Computed values

With PET-OMat-S (machine-learned potential), we obtain for Ir2ZrSi [#63] (biaxial ε∥ = -1.5%, (010) plane) a V/N of 16 Å^3/atom.

Calculations on AgPd4Re [#47] with MACE-MPA-0 (machine-learned potential) yield a V/N of 16 Å^3/atom.